Computed values

crystal  space group  theory  remark  average nearest-neighbor distance around Cl (CN = 2) [Å]
monoclinic H4MnO2Cl2  C2/m  r2SCAN  not the ground state  2.212